Calculated properties

- wurtzite GaN (P63mc), iron–vacancy complex (Fe_Ga–V_Ga), charge -3, spin 5/2, about C1 symmetry, nucleus: Ga with 4 N at 1.93 to 1.96 Å, 3.18 Å from the atom with the most spin: DD-PBE0 on HSE06 geometries ⁶⁹Ga quadrupole coupling constant -7.93 MHz, Voronoi spin population of the atom 0.009 electrons
- polar orthorhombic ZrO2, nickel interstitial: r2SCAN with HSE06 band edges (remark: a lower state may be missing; less sure for a partly filled d or f shell; the host's gap may be too narrow) (4+/3+) transition level above the valence band 0.82 eV, (4+/3+) transition level below the conduction band 4.68 eV, (3+/2+) triple donor level above the valence band 1.22 eV, (3+/2+) triple donor level below the conduction band 4.28 eV, (2+/+) double donor level above the valence band 2.52 eV, (2+/+) double donor level below the conduction band 2.98 eV
- amorphous SiO2 with 4.1 OH per nm², reaction O-H* + ZnEt2 → O-ZnEt* + C2H6 (ZnEt2 = diethylzinc) at a full inhibitor layer of (dimethylamino)trimethylsilane (bound by SiMe3(NMe2) + H* → SiC3H9* + C2H7N; 2.8 per nm²), 1.45 nm² cell, gas at 10 Pa: transition-state theory on r2SCAN+rVV10 (remark: not checked against measurements; one patch of a glass that a learned potential made; the slab has a lower form; with estimated vibrations) Arrhenius Ea of the reaction from the adsorbed state at 250 °C 0.88 eV, log10 of the first-order pre-exponential factor for reaction of the adsorbed species in s⁻¹ at 250 °C 11.3, log10 of the forward rate constant from the adsorbed state (s⁻¹) at 250 °C 2.8, log10 of the reverse rate constant in s⁻¹ at 250 °C -5.2, log10 of the fraction of impinging molecules that react at 250 °C -9.7
- gas-phase reaction TeH(iBu) → Te + isobutane: CCSD(T)//PBE0-D3(BJ) (remark: not checked against measurements; spin-orbit coupling is treated only roughly) reaction enthalpy at 298 K 70.4 kJ/mol